formula  functional  elongation of the equilibrium shape  flatness of the equilibrium shape  mean surface energy of the equilibrium shape [J/m²]  formation energy of a 5 nm particle [eV per atom]  sphericity of the equilibrium shape
Heusler ScNi<sub>2</sub>Al  r2SCAN+rVV10  1  1  1.871  -0.412  0.92